Computed values

crystal, symmetry, functional, DOS within ~0.4 eV of EF [states/eV per atom]
Ba2Sr2CuPdO4Se2, I-4m2, vdW-DF3-opt1, 0.540